First-principles data

MnPt3Al2 in P4/mmm was studied in DFT (r2SCAN), where its lattice constant a equals 2.846 Å and its lattice constant c equals 10.73 Å.
Within LDA+U, Mn substituting for Ta in Ta2O5 in Pmmn (25% Mn) is found to have a net spin moment of the cell of 2.006 μB and a largest spin moment on one atom of 2.930 μB.
Within r2SCAN+D3(BJ)-ATM+SOC, ruthenium substituting for tin in A15 Ta₃Sn (1 out of 8) is found to have a density of states within about 0.4 eV of the Fermi level of 0.878 states/eV per atom.
Within DFT-PBEsol, the (100) face of LaCu₃P₂ in C2/m, no. 12 (19.8 Å thick film) is found to have a mean distance to the nearest neighbour of 2.417 Å, a distance between the film's outermost nuclei of 18.22 Å and a shortest distance between two atoms of 2.227 Å.
Zirconium substituting for vanadium in TaVGe in Pnma, no. 62 (25% Zr substitution) was studied in mBEEF, where its density of states within about 0.4 eV of the Fermi level equals 0.395 states/eV per atom.
Sulfur substituting for nitrogen (next to 6 Ti) in Ti₂V₂AlN₃ in P6₃/mmc, no. 194 (5.56% S substitution) was studied in BLYP, where its density of states within about 0.4 eV of the Fermi level equals 0.561 states/eV per atom.
IrRh₄In₅ in P4/mmm, no. 123 was studied in DFT (r2SCAN), where its energy of formation equals -0.4 eV per atom.
In₄GaAl₂N₇ in Cm, no. 8 was studied in DD-RSH-CAM, where its theoretical widest gap near the Fermi level equals 1.940 eV and its theoretical gap between filled and empty levels equals 1.940 eV.
A neutral Ni-on-Zn antisite (next to 4 Fe and 8 Zn) in FeNiZn2 in P4mm (32-atom cell, from the pure elements) was studied in DFT (r2SCAN) (remark: doubtful), where its defect formation energy equals -0.2 eV.
Sc₄ZrN₄ in I4/m, no. 87 was studied in OFR2, where its density of states within about 0.4 eV of the Fermi level equals 0.344 states/eV per atom.
Within DFT (r2SCAN), tin substituting for silicon in ZrSiP₂ in Pm, no. 6 (14.3% Sn substitution) is found to have a lattice constant a of 3.722 Å, a lattice constant b of 3.682 Å, a lattice constant c of 5.385 Å, a mean distance from the doped site to its 3 nearest neighbours of 2.512 Å and a change in volume per atom of 2.122 %.
The (100) face of La₃Ni₂Ge₂ in Immm, no. 71 (8.5 Å thick film) was studied in N12, where its density of states within about 0.2 eV of the Fermi level equals 0.993 states/eV per atom.
Ag₄Cu₃Al in R3m, no. 160 was studied in r2SCAN+SOC, where its density of states within about 0.4 eV of the Fermi level equals 0.273 states/eV per atom.
A 2D sheet of ScPS₄ in P-1, no. 2 (number of layers: 2) was studied in HSE06+D3, where its theoretical smallest direct gap equals 3.091 eV and its hole mass (harmonic mean over directions) equals 1.480 m_e.
The (010) surface of Li2O in Pnma (6.2 Å film) was studied in HSE12s, where its ionization potential equals 4.9 eV.
The (111) face of RhNi₃ in Pm-3m, no. 221 (4.1 Å thick film) was studied in DFT-PBEsol, where its work function equals 5.2 eV.